Simulation summary

When Pb2TeS (R-3m) is calculated with DFT-r2SCAN, the mass density is 7.81 g/cm^3, the formation energy ΔE_cp relative to the most competing phases is 24 meV atom⁻¹ and the atomisation energy per atom is 3.28 eV per atom. We ran DFT-r2SCAN on Cs3Bi intermetallic (Fm-3m) and found that its mass density is 4.91 g/cm^3, its formation energy ΔE_cp relative to the most competing phases is -81 meV atom⁻¹ and its atomisation energy per atom is 1.58 eV per atom. In experiments on it, the density is 4.92 g/cm³ (β).